Simulation summary

## W2BC2 (Imm2)
PET-MAD-S 1.6 (machine-learned potential) results
E$_{form}$: 0.39 eV per atom

## monoclinic Mg6SeSTe4 (No. 8)
WC results
remark: doubtful: it includes the strain energy of another functional's geometry
E$_{form}$: -1.00 eV per atom

## tetragonal CuAgB$_{2}$Se$_{4}$ (I-4)
MACE-MPA-0 (machine-learned potential) results
E$_{form}$: -0.08 eV per atom

## CdSn3Te4 (P4/mmm)
r2SCAN+SOC results
remark: doubtful: it includes the strain energy of another functional's geometry
E$_{form}$: -0.28 eV per atom

## Cu7PtAu (Imm2)
r²SCAN results
E$_{form}$: -0.06 eV per atom

## tetragonal Mg$_{2}$Y$_{4}$MnCrB$_{2}$ (I4/mmm)
MACE-MPA-0 (machine-learned potential) results
E$_{form}$: 0.01 eV per atom

## Na4AgI5 (R-3m)
r2SCAN-L results
remark: doubtful: it includes the strain energy of another functional's geometry
E$_{form}$: -1.31 eV per atom

## Rb2CdFCl3 (Immm)
PET-MAD-S 1.6 (machine-learned potential) results
E$_{form}$: -2.14 eV per atom

## hexagonal tantalum zinc gallium carbide Ta$_{4}$ZnGaC$_{2}$ (P-6m2)
HSE results
remark: doubtful: it includes the strain energy of another functional's geometry
E$_{form}$: -0.58 eV per atom

## AuSbTe (C2/c)
r2SCAN+rVV10+SOC results
remark: doubtful: it includes the strain energy of another functional's geometry
E$_{form}$: -0.10 eV per atom

## trigonal SrCaAu$_{2}$Sn$_{2}$ intermetallic (P-3m1)
r²SCAN results
remark: doubtful: it includes the strain energy of another functional's geometry
E$_{form}$: -0.77 eV per atom

## monoclinic Ga$_{2}$Al$_{2}$PSbAs$_{2}$ (Pm)
r2SCAN+D3(BJ) results
E$_{form}$: -0.44 eV per atom

## KAuS3 (C2/c)
PET-OMat-S (machine-learned potential) results
E$_{form}$: -0.46 eV per atom

## tetragonal Ca$_{4}$GeSe$_{5}$ (I4)
optB88-vdW results
remark: doubtful: it includes the strain energy of another functional's geometry
E$_{form}$: -1.88 eV per atom

## Sb2SSeTe (C2/m), two-dimensional crystal, 1 layer
r2SCAN+D3(BJ) results
E$_{form}$: -0.20 eV per atom

## rhombohedral cadmium zinc telluride Cd$_{3}$Zn$_{4}$Te$_{7}$ (R3m)
r2SCAN+D3(BJ) results
remark: doubtful: it includes the strain energy of another functional's geometry
E$_{form}$: -0.51 eV per atom

## monoclinic Sc$_{2}$PdPt$_{3}$Zn$_{3}$ intermetallic (Cm)
PET-OMat-S (machine-learned potential) results
E$_{form}$: -0.83 eV per atom

## tetragonal Pd$_{2}$AuZn$_{3}$ intermetallic (P4/mmm)
OFR2 results
remark: doubtful: it includes the strain energy of another functional's geometry
E$_{form}$: -0.43 eV per atom

## KTlCu2Cl4 (I222)
WC results
remark: doubtful: it includes the strain energy of another functional's geometry
E$_{form}$: -0.97 eV per atom

## orthorhombic Sr$_{2}$Pd$_{3}$ intermetallic (Cmce)
OFR2 results
remark: doubtful: it includes the strain energy of another functional's geometry
E$_{form}$: -0.59 eV per atom

## rhombohedral Au$_{3}$AgZn$_{4}$ intermetallic (R-3m)
GGA-PBEsol results
E$_{form}$: -0.20 eV per atom

## orthorhombic Ba$_{2}$PN$_{3}$ (Cmcm)
vdW-DF-cx results
remark: doubtful: it includes the strain energy of another functional's geometry
E$_{form}$: -1.02 eV per atom

## monoclinic Ru$_{4}$Bi$_{7}$Pb intermetallic (Cm)
r²SCAN results
E$_{form}$: 0.12 eV per atom

## tetragonal KHg$_{4}$Bi$_{3}$ intermetallic (P4/mmm)
HSE results
remark: doubtful: it includes the strain energy of another functional's geometry
E$_{form}$: -0.06 eV per atom

## triclinic MgScRuIrZn$_{2}$ (P1)
SOGGA results
remark: doubtful: it includes the strain energy of another functional's geometry
E$_{form}$: -0.29 eV per atom

## Pt2SSe3 (Pm), sheet, 1 layer
DFT-LDA results
remark: doubtful: it includes the strain energy of another functional's geometry
E$_{form}$: -0.30 eV per atom

## orthorhombic SrPdInGa$_{3}$ intermetallic (Cmcm)
r²SCAN results
E$_{form}$: -0.50 eV per atom

## TiVAl2 (P4/mmm)
r2SCAN+rVV10 results
E$_{form}$: -0.35 eV per atom

## trigonal hafnium zirconium molybdenum sulfide HfZrMoS$_{6}$ (P312)
r2SCAN+D3(BJ) results
E$_{form}$: -1.40 eV per atom

## rhombohedral ordered Mg$_{0.25}$Zn$_{0.75}$Rh (R-3m)
r²SCAN results
E$_{form}$: -0.45 eV per atom

## tetragonal BaZnAl$_{3}$ intermetallic (I-4m2)
MACE-MPA-0 (machine-learned potential) results
E$_{form}$: -0.22 eV per atom

## Ti5C2N3 (Immm)
DFT-LDA results
remark: doubtful: it includes the strain energy of another functional's geometry
E$_{form}$: -1.69 eV per atom